DFT results

PtCd2Sr in #63 by HSE06 → calculated bandgap energy 0.00 eV
Al2Ga4P3As3 in #6, +3.6% uniaxial strain along [100], other dimensions held by PET-OMat-S (machine-learned potential) → strain energy Es 11.48 meV per atom, uniaxial stress (+ tensile, − compressive) 4.464 GPa